First-principles data

When the Li₃Ti₃Nb₅Co₈Si₈(001) surface [Amm2] (spin-unpolarized) is calculated with DFT-r2SCAN (remark: may be polar), the specific surface energy is 2.42 J/m2.